formula; space group; case; method; electron affinity (EA) [eV]
GaFeCsF6(11-20) surface; P312, no. 149; t_film = 8.1 Å; HSE; 2.31